Simulation summary

crystal & space group & case & method & average DOS within approximately ±0.4 eV of the Fermi level [states/eV per atom] & E_strain [meV atom⁻¹] & mean in-plane stress σ∥ (positive = tensile) [GPa] \\
\hline
TaSn3SSe7 & P3m1 & -0.5% biaxial strain in the (0001) plane & r2SCAN+D3(BJ) & 0.203 & 0.541 & -0.748 \\